Simulation summary

When RhSbSe (space group Pmn21) is calculated with HSE, the theoretical smallest direct gap is 1.26 eV and the theoretical energy gap including spin-orbit interaction is 0.00 eV.

We ran HSE on the rubidium copper manganese chloride Rb3CuMn2Cl9 (space group C2/m) and found that its theoretical smallest direct gap is 1.53 eV.

When CuRe2(NH3)4O8 (space group P-1) is calculated with HSE, the theoretical smallest direct gap is 3.96 eV and the theoretical energy gap including spin-orbit interaction is 3.86 eV.

When Cs3SrGe2Cl9 (space group P-3m1) is calculated with HSE, the theoretical smallest direct gap is 3.28 eV and the theoretical energy gap including spin-orbit interaction is 3.22 eV.